Calculated properties

## α-cristobalite SiO₂(101) with a single-silanol surface concentration of 4.9 × 10¹⁴ cm⁻², reaction Al-O-H* + SiCl4 → Al-O-SiCl3* + HCl (next cycle's ligand exchange; following O-H* + AlMe3 → O-AlMe2* + CH4 and then O-AlMe2* + H2O → O-AlMe(OH)* + CH4 and then O-AlMe(OH)* + H2O → O-Al(OH)2* + CH4; the grafted Al is bonded to one O and one OH of the surface), 1.63 nm² cell
r2SCAN+rVV10 results
remark: not checked against measurements; the starting surface has a lower form
E_ads before reaction (negative = bound): -0.50 eV
reaction energy after byproduct desorption, relative to the separated reactants: -0.79 eV
reaction energy from isolated reactants to adsorbed products (before desorption): -1.09 eV
E_des of the gas-phase product: 0.30 eV